According to LAK on r2SCAN geometries, a Zn atom (bonded to 5 O at 2.03 to 2.35 Å) in glassy InGaZnO4 (melt-quench model no. 5, without defects) (remark: such values missed their lab check; a learned potential made the glass) has a ⁶⁷Zn NQCC (C_Q) of -7.6 MHz.